Calculated properties

| Crystal | System | Theory | Remark | log10 of the forward rate constant from the adsorbed state (s⁻¹) at 250 °C |
|---|---|---|---|---|
| amorphous SiO2 with a methylated surface, used as a model of SiOCH, having 2.8 Si-CH3 and 1.4 OH per square nanometer | reaction O-[C3H9Si]* + Ru(EtCp)2 → O-Ru(EtCp)* + [C3H9Si]EtCp (Ru(EtCp)2 = bis(ethylcyclopentadienyl)ruthenium) at a full inhibitor layer of (dimethylamino)trimethylsilane (bound by SiMe3(NMe2) + H* → SiC3H9* + C2H7N; 0.7 per nm²), 1.45 nm² cell, gas at 10 Pa | transition-state theory on optB88-vdW//r2SCAN+rVV10 | not checked against measurements; a higher saddle may lie on the way; from a constrained structure, not a true saddle; one patch of a glass that a learned potential made; the slab may have a lower form; with estimated vibrations | -22.0 |